Simulation summary

| crystal | space group | system | theory | calculated smallest direct gap [eV] |
|---|---|---|---|---|
| K2In2S3Te | C2 | - | DFT-PBEsol | 1.773 |
| As5Ga6P | No. 5 | uniaxial strain ∥ [100]: +1% | DD-RSH-CAM | 1.495 |